First-principles data

hydroxylated w-ZnO(0001) with a bridging OH coverage of 5.6 nm⁻², surface Zn atom (bonded to 4 O; 1.3 Å below the adsorbate-free surface's top heavy atom; one of 2 alike) beside the adsorbed product of the step O-ZnMe* + H2O → O-Zn(OH)* + CH4 (earlier: ZnMe2 binds at O-H and loses Me as CH4), coverage 0.92 per nm² by HSE06 ΔSCF on r2SCAN+rVV10 geometries (remark: its lab check passed, but had no case like this; the slab has an unscreened polarization field; the slab's own field lowers the top's lines by roughly 0.2 eV against the substrate's; the product may have lower forms) -> Zn 2p3/2 relative binding energy (substrate line set to zero) 0.39 eV